compound  space group  case  method  remark  change in relaxed work of separation per Pt atom (bulk-to-surface segregation energy, negative if embrittling) [eV]  relative change in relaxed cleavage energy compared with the pristine crystal [%]
rhodium  No. 225  (111) cleavage through a layer of substitutional Pt on Rh sites, Pt coverage 4.0 atoms nm⁻² or 1 per 4 primitive 1×1 cells, no net cell charge, cleavage through a 2.19 Å interlayer gap  r²SCAN  this method missed its lab check; r2SCAN probably overstates the clean faces' magnetism  -0.37  -5.2